DFT results

| crystal | symmetry | case | functional | result |
|---|---|---|---|---|
| Sr2CaCu2 | P4/mbm | - | r²SCAN | reflectivity (450 nm) 54 %; reflectivity (550 nm) 58 %; reflectivity (633 nm) 66 %; reflectivity (650 nm) 69 % |
| Gd$_{2}$Co$_{2}$Al | Immm, orthorhombic | gadolinium-155 Mössbauer spectra | r²SCAN | Gd isomer shift relative to the SmPd$_{3}$ source 0.14 mm/s; e²qQ for Gd -5.45 mm/s; electric field gradient (EFG) V$_{zz}$ at gadolinium nuclei -12.4 ×10²¹ V/m²; EFG asymmetry parameter η at the Gd site 0.79 |